Computed values

- amorphous oxide of In and Ga in the atomic ratio 1:2, O atom (of those within 4 Å) whose 1s level changes most at an O vacancy (charge 0): r2SCAN with a full core hole (remark: such values missed their lab check; a learned potential made the glass; some sites may ionize in a larger cell; some sites include a lasting rearrangement of the glass) O K-edge XAS onset energy averaged over 33 sites (at a cross section of 0.25 Mb, broadened by 1 eV, aligned to the experimental ZnO peak) 531.94 eV, lowest O K-edge XAS onset energy among 33 sites (at a cross section of 0.25 Mb, broadened by 1 eV, aligned to the experimental ZnO peak) 530.20 eV, maximum O K-edge absorption onset over 33 sites (cross-section threshold 0.25 Mb, 1 eV broadening, calibrated to the measured ZnO peak) 532.85 eV, 1σ scatter of the O K-edge XAS onset over 33 sites 0.60 eV, site-averaged O K-edge XANES onset energy (4 sites with 3 Ga nearest neighbors, 0.25 Mb cross-section criterion, 1 eV broadening, energy scale aligned with the measured ZnO peak) 532.65 eV, onset energy of oxygen K-shell absorption (0.25 Mb crossing, 1 eV spectral broadening, calibrated with the measured ZnO peak, average of the 9 atoms with bonds to 2 In and 1 Ga) 531.60 eV
- amorphous oxide of In and Zn in the atomic ratio 1:5, O atom (of those within 4 Å) whose 1s level changes most at an O vacancy (charge +2): r2SCAN with half a core hole (remark: such values missed their lab check; a learned potential made the glass; some sites aren't minima in HSE06; some sites include a lasting rearrangement of the glass) site-averaged O K-edge XANES onset energy (9 sites with 4 Zn nearest neighbors, 0.25 Mb cross-section criterion, 1 eV broadening, energy scale aligned with the measured ZnO peak) 531.73 eV, center of gravity of the O K-edge absorption from 528 to 548 eV (mean of 25 sites, 1 eV broadening, energy scale calibrated to the measured ZnO peak) 538.65 eV, spectral centre of mass of the O K-edge absorption (528 to 548 eV, 1 eV smearing, calibrated using the measured peak of ZnO, minimum among 25 sites) 538.16 eV, center of gravity of the O K-edge absorption spectrum between 528 and 548 eV (broadened by 1 eV, calibrated against the measured peak of ZnO, highest of 25 sites) 539.15 eV, 1σ(E_centroid) for O K-edge XAS over 25 sites 0.27 eV, mean O K-edge absorption centroid energy of the 3 O atoms bonded to 2 In and 2 Zn (window 528–548 eV, broadening 1 eV, energy scale calibrated to the measured peak of ZnO) 538.41 eV
- amorphous In-Ga-Zn-O (In:Ga:Zn = 1:4:1), O atom (neighbours Ga at 1.91 Å (which has 4 O), In at 2.15 Å (6 O), In at 2.18 Å (6 O), In at 2.41 Å (6 O)), defect-free, quenched sample 4, 1 eV broadening, energy scale calibrated to ZnO's measured peak: r2SCAN with a full core hole (remark: such values missed their lab check; a learned potential made the glass) rising-edge energy at 0.25 Mb in the O K-edge absorption spectrum 532.32 eV, E_centroid (O K-edge XAS, 528–548 eV) 538.34 eV, energy position of peak 1 of 2 in the O K-edge X-ray absorption near-edge structure 533.8 eV, photon energy of O K-edge absorption peak 2 of 2 538.5 eV
- amorphous oxide of Ga and Zn in the atomic ratio 1:2, O atom (neighbours Ga at 1.84 Å (which has 4 O), Zn at 2.03 Å (5 O), Zn at 2.04 Å (5 O), Zn at 2.04 Å (4 O)), defect-free, quenched sample 1, 1 eV broadening, energy scale calibrated to ZnO's measured peak: r2SCAN with a full core hole (remark: such values missed their lab check; a learned potential made the glass) rising-edge energy at 0.25 Mb in the O K-edge absorption spectrum 532.47 eV, E_centroid (O K-edge XAS, 528–548 eV) 538.71 eV, energy position of peak 1 of 2 in the O K-edge X-ray absorption near-edge structure 536.9 eV, photon energy of O K-edge absorption peak 2 of 2 541.5 eV
- amorphous Ga-Zn oxide (Ga:Zn = 1:5), O atom (neighbours Zn at 1.91 Å (which has 4 O), Zn at 1.95 Å (4 O), Zn at 1.99 Å (4 O), Zn at 2.05 Å (4 O)), defect-free, quenched sample 7, 1 eV broadening, energy scale calibrated to ZnO's measured peak: LAK with a full core hole on r2SCAN geometries (remark: such values missed their lab check; a learned potential made the glass) rising-edge energy at 0.25 Mb in the O K-edge absorption spectrum 532.11 eV, E_centroid (O K-edge XAS, 528–548 eV) 538.50 eV, energy position of peak 1 of 3 in the O K-edge X-ray absorption near-edge structure 534.3 eV, photon energy of O K-edge absorption peak 2 of 3 536.6 eV, energy position of peak 3 of 3 in the O K-edge absorption spectrum 545.7 eV
- low-density amorphous InGaZnO4 (5.24 g/cm³), O atom (neighbours Ga at 1.86 Å (which has 4 O), Zn at 1.94 Å (4 O), In at 2.21 Å (6 O)), defect-free, quenched sample 5, 1 eV broadening, energy scale calibrated to ZnO's measured peak: r2SCAN with half a core hole (remark: such values missed their lab check; a learned potential made the glass) rising-edge energy at 0.25 Mb in the O K-edge absorption spectrum 531.68 eV, E_centroid (O K-edge XAS, 528–548 eV) 538.69 eV, energy position of peak 1 of 5 in the O K-edge X-ray absorption near-edge structure 533.6 eV, photon energy of O K-edge absorption peak 2 of 5 535.8 eV, energy position of peak 3 of 5 in the O K-edge absorption spectrum 537.7 eV, 4th peak energy in O K-XANES (of 5 peaks) 539.9 eV
- amorphous oxide of Ga and Zn in the atomic ratio 5:1, O atom (neighbours Ga at 1.80 Å (which has 4 O), Ga at 1.83 Å (4 O), Zn at 2.03 Å (5 O)), defect-free, quenched sample 7, 1 eV broadening, energy scale calibrated to ZnO's measured peak: r2SCAN with half a core hole (remark: such values missed their lab check; a learned potential made the glass) rising-edge energy at 0.25 Mb in the O K-edge absorption spectrum 532.65 eV, E_centroid (O K-edge XAS, 528–548 eV) 539.70 eV, energy position of peak 1 of 2 in the O K-edge X-ray absorption near-edge structure 534.8 eV, photon energy of O K-edge absorption peak 2 of 2 538.4 eV
- amorphous oxide of Ga and Zn in the atomic ratio 2:1, O atom (neighbours Ga at 1.84 Å (which has 4 O), Ga at 1.85 Å (4 O), Ga at 2.00 Å (5 O)), defect-free, quenched sample 8, 1 eV broadening, energy scale calibrated to ZnO's measured peak: r2SCAN with a full core hole (remark: such values missed their lab check; a learned potential made the glass) rising-edge energy at 0.25 Mb in the O K-edge absorption spectrum 532.91 eV, E_centroid (O K-edge XAS, 528–548 eV) 538.89 eV, energy position of peak 1 of 3 in the O K-edge X-ray absorption near-edge structure 534.8 eV, photon energy of O K-edge absorption peak 2 of 3 538.6 eV, energy position of peak 3 of 3 in the O K-edge absorption spectrum 547.2 eV
- amorphous oxide of In and Zn in the atomic ratio 1:2, O atom (neighbours Zn at 1.96 Å (which has 4 O), Zn at 2.05 Å (4 O), In at 2.22 Å (6 O), In at 2.24 Å (5 O)), defect-free, quenched sample 1, 1 eV broadening, energy scale calibrated to ZnO's measured peak: r2SCAN with half a core hole (remark: such values missed their lab check; a learned potential made the glass) rising-edge energy at 0.25 Mb in the O K-edge absorption spectrum 531.05 eV, E_centroid (O K-edge XAS, 528–548 eV) 538.75 eV, energy position of peak 1 of 2 in the O K-edge X-ray absorption near-edge structure 532.7 eV, photon energy of O K-edge absorption peak 2 of 2 537.9 eV
- amorphous In-Ga-Zn-O (In:Ga:Zn = 2:1:1), O atom (neighbours Ga at 1.84 Å (which has 4 O), Ga at 1.90 Å (4 O), In at 2.14 Å (5 O); 2.1 Å from the defect) at an O vacancy (charge +2; the missing O was bonded to 1 In, 2 Ga and 1 Zn; nearest metals In at 1.9 Å, Ga at 2.2 Å, Zn at 2.2 Å, Ga at 2.3 Å and Zn at 2.9 Å), 1 eV broadening, energy scale calibrated to ZnO's measured peak: LAK with a full core hole on r2SCAN geometries (remark: such values missed their lab check; a learned potential made the glass) rising-edge energy at 0.25 Mb in the O K-edge absorption spectrum 531.72 eV, E_centroid (O K-edge XAS, 528–548 eV) 538.73 eV, energy position of peak 1 of 4 in the O K-edge X-ray absorption near-edge structure 534.5 eV, photon energy of O K-edge absorption peak 2 of 4 537.4 eV, energy position of peak 3 of 4 in the O K-edge absorption spectrum 539.2 eV, 4th peak energy in O K-XANES (of 4 peaks) 542.7 eV
- amorphous Ga2O3, O atom (neighbours Ga at 1.84 Å (which has 4 O), Ga at 1.88 Å (5 O), Ga at 1.95 Å (6 O)), defect-free, quenched sample 6, 1 eV broadening, energy scale calibrated to ZnO's measured peak: LAK with a full core hole on r2SCAN geometries (remark: such values missed their lab check; a learned potential made the glass) rising-edge energy at 0.25 Mb in the O K-edge absorption spectrum 533.03 eV, E_centroid (O K-edge XAS, 528–548 eV) 538.94 eV, energy position of peak 1 of 3 in the O K-edge X-ray absorption near-edge structure 535.1 eV, photon energy of O K-edge absorption peak 2 of 3 536.8 eV, energy position of peak 3 of 3 in the O K-edge absorption spectrum 538.1 eV
- amorphous oxide of In and Ga in the atomic ratio 2:1, O atom (neighbours Ga at 1.95 Å (which has 5 O), In at 2.13 Å (6 O), In at 2.16 Å (6 O), In at 2.22 Å (6 O)), defect-free, quenched sample 7, 1 eV broadening, energy scale calibrated to ZnO's measured peak: LAK with a full core hole on r2SCAN geometries (remark: such values missed their lab check; a learned potential made the glass) rising-edge energy at 0.25 Mb in the O K-edge absorption spectrum 531.85 eV, E_centroid (O K-edge XAS, 528–548 eV) 538.73 eV, energy position of peak 1 of 3 in the O K-edge X-ray absorption near-edge structure 534.2 eV, photon energy of O K-edge absorption peak 2 of 3 538.2 eV, energy position of peak 3 of 3 in the O K-edge absorption spectrum 541.2 eV
- amorphous oxide of Ga and Zn in the atomic ratio 1:1, O atom (neighbours Ga at 1.92 Å (which has 4 O), Ga at 1.93 Å (4 O), Zn at 2.08 Å (4 O), Ga at 2.18 Å (5 O)), defect-free, quenched sample 3, 1 eV broadening, energy scale calibrated to ZnO's measured peak: LAK with a full core hole on r2SCAN geometries (remark: such values missed their lab check; a learned potential made the glass) rising-edge energy at 0.25 Mb in the O K-edge absorption spectrum 533.19 eV, E_centroid (O K-edge XAS, 528–548 eV) 538.20 eV, energy position of peak 1 of 2 in the O K-edge X-ray absorption near-edge structure 535.0 eV, photon energy of O K-edge absorption peak 2 of 2 537.2 eV
- amorphous In-Ga-Zn oxide (In:Ga:Zn = 1:3:2), O atom (neighbours Ga at 1.88 Å (which has 4 O), Ga at 2.00 Å (4 O), Zn at 2.12 Å (5 O), In at 2.29 Å (5 O)), defect-free, quenched sample 6, 1 eV broadening, energy scale calibrated to ZnO's measured peak: LAK with a full core hole on r2SCAN geometries (remark: such values missed their lab check; a learned potential made the glass) rising-edge energy at 0.25 Mb in the O K-edge absorption spectrum 532.49 eV, E_centroid (O K-edge XAS, 528–548 eV) 538.32 eV, energy position of peak 1 of 3 in the O K-edge X-ray absorption near-edge structure 534.1 eV, photon energy of O K-edge absorption peak 2 of 3 535.5 eV, energy position of peak 3 of 3 in the O K-edge absorption spectrum 539.0 eV
- amorphous In-Ga-Zn-O (In:Ga:Zn = 1:2:1), O atom (neighbours Ga at 1.85 Å (which has 4 O), Ga at 1.86 Å (4 O), Zn at 2.03 Å (4 O); 3.43 Å from the defect) at an O vacancy (charge 0; the missing O was bonded to 1 In, 1 Ga and 1 Zn; nearest metals In at 1.3 Å, Ga at 1.7 Å, Zn at 3.2 Å, In at 3.4 Å and Zn at 3.5 Å), 1 eV broadening, energy scale calibrated to ZnO's measured peak: LAK with a full core hole on r2SCAN geometries (remark: such values missed their lab check; a learned potential made the glass; includes a lasting rearrangement of the glass) rising-edge energy at 0.25 Mb in the O K-edge absorption spectrum 532.42 eV, E_centroid (O K-edge XAS, 528–548 eV) 538.57 eV, energy position of peak 1 of 2 in the O K-edge X-ray absorption near-edge structure 534.0 eV, photon energy of O K-edge absorption peak 2 of 2 538.4 eV